{"formula": "MoP (molybdenum phosphide)", "sg": "P-6m2, hexagonal", "case": "solute Co atoms, rich conditions defined by equilibrium with the elemental solids or by vacancy formation energies falling to zero, other intermetallic or compound phases disregarded", "xc": "optB86b-vdW on r2SCAN geometries", "remark": "the same calculation in r2SCAN missed its lab check; this route is in doubt", "Mo-rich equilibrium activation enthalpy of diffusion via V_P, with its most stable site as the zero of energy [eV]": 3.75, "equilibrium activation energy for diffusion by the P vacancy mechanism, relative to its most stable site (P-rich limit) [eV]": 7.86}